Computed values

Ag1 In1 Mn2 S4 (I-42m) / r2SCAN / phonon free energy at 50 K: 34 meV atom⁻¹ / phonon free energy at 100 K: 29 meV atom⁻¹ / phonon free energy at 200 K: 9 meV atom⁻¹ / phonon free energy at 298 K: -22 meV atom⁻¹ / phonon free energy at 600 K: -157 meV atom⁻¹ / phonon free energy at 1000 K: -396 meV atom⁻¹
Sr3Ge2P4 (P21/c) / r²SCAN+rVV10 / phonon free energy at 50 K: 35 meV atom⁻¹ / phonon free energy at 100 K: 31 meV atom⁻¹ / phonon free energy at 200 K: 14 meV atom⁻¹ / phonon free energy at 298 K: -14 meV atom⁻¹ / phonon free energy at 600 K: -142 meV atom⁻¹ / phonon free energy at 1000 K: -370 meV atom⁻¹
As2 Ba2 Mn2 O1 (C2/m) / r2SCAN / phonon free energy at 50 K: 29 meV atom⁻¹ / phonon free energy at 100 K: 25 meV atom⁻¹ / phonon free energy at 200 K: 3 meV atom⁻¹ / phonon free energy at 298 K: -29 meV atom⁻¹ / phonon free energy at 600 K: -171 meV atom⁻¹ / phonon free energy at 1000 K: -418 meV atom⁻¹
NaBC<sub>6</sub>H<sub>3</sub>F<sub>5</sub> (P2<sub>1</sub>) / r²SCAN+rVV10 / phonon free energy at 50 K: 141 meV atom⁻¹ / phonon free energy at 100 K: 139 meV atom⁻¹ / phonon free energy at 200 K: 131 meV atom⁻¹ / phonon free energy at 298 K: 118 meV atom⁻¹ / phonon free energy at 600 K: 54 meV atom⁻¹ / phonon free energy at 1000 K: -75 meV atom⁻¹
Hg1 K4 Sb2 (R-3m) / r²SCAN+rVV10 / phonon free energy at 50 K: 14 meV atom⁻¹ / phonon free energy at 100 K: 4 meV atom⁻¹ / phonon free energy at 200 K: -30 meV atom⁻¹ / phonon free energy at 298 K: -76 meV atom⁻¹ / phonon free energy at 600 K: -263 meV atom⁻¹ / phonon free energy at 1000 K: -571 meV atom⁻¹
Ba1 Fe4 O8 Sr1 (P-31m) / r²SCAN+U / phonon free energy at 50 K: 60 meV atom⁻¹ / phonon free energy at 100 K: 57 meV atom⁻¹ / phonon free energy at 200 K: 44 meV atom⁻¹ / phonon free energy at 298 K: 24 meV atom⁻¹ / phonon free energy at 600 K: -77 meV atom⁻¹ / phonon free energy at 1000 K: -266 meV atom⁻¹
Ca10 O24 P6 Se1 (P-3) / r2SCAN / phonon free energy at 50 K: 81 meV atom⁻¹ / phonon free energy at 100 K: 79 meV atom⁻¹ / phonon free energy at 200 K: 70 meV atom⁻¹ / phonon free energy at 298 K: 54 meV atom⁻¹ / phonon free energy at 600 K: -28 meV atom⁻¹ / phonon free energy at 1000 K: -191 meV atom⁻¹
Mn1 Ni1 P1 (P-62m) / r2SCAN / phonon free energy at 50 K: 42 meV atom⁻¹ / phonon free energy at 100 K: 41 meV atom⁻¹ / phonon free energy at 200 K: 28 meV atom⁻¹ / phonon free energy at 298 K: 6 meV atom⁻¹ / phonon free energy at 600 K: -103 meV atom⁻¹ / phonon free energy at 1000 K: -307 meV atom⁻¹
strontium hydroxide (Pnma) / r2SCAN / phonon free energy at 50 K: 149 meV atom⁻¹ / phonon free energy at 100 K: 147 meV atom⁻¹ / phonon free energy at 200 K: 138 meV atom⁻¹ / phonon free energy at 298 K: 123 meV atom⁻¹ / phonon free energy at 600 K: 43 meV atom⁻¹ / phonon free energy at 1000 K: -110 meV atom⁻¹
low-temperature phase manganese bismuth (P6<sub>3</sub>/mmc) / r2SCAN / phonon free energy at 50 K: 19 meV atom⁻¹ / phonon free energy at 100 K: 12 meV atom⁻¹ / phonon free energy at 200 K: -17 meV atom⁻¹ / phonon free energy at 298 K: -58 meV atom⁻¹ / phonon free energy at 600 K: -226 meV atom⁻¹ / phonon free energy at 1000 K: -509 meV atom⁻¹
Co1 Na4 O6 Te1 (P2/c) / r²SCAN+U / phonon free energy at 50 K: 61 meV atom⁻¹ / phonon free energy at 100 K: 59 meV atom⁻¹ / phonon free energy at 200 K: 50 meV atom⁻¹ / phonon free energy at 298 K: 34 meV atom⁻¹ / phonon free energy at 600 K: -55 meV atom⁻¹ / phonon free energy at 1000 K: -229 meV atom⁻¹
Fe-langasite Sr<sub>3</sub>Fe<sub>3</sub>SbSi<sub>2</sub>O<sub>14</sub> / r²SCAN+U / phonon free energy at 50 K: 72 meV atom⁻¹ / phonon free energy at 100 K: 70 meV atom⁻¹ / phonon free energy at 200 K: 60 meV atom⁻¹ / phonon free energy at 298 K: 42 meV atom⁻¹ / phonon free energy at 600 K: -46 meV atom⁻¹ / phonon free energy at 1000 K: -218 meV atom⁻¹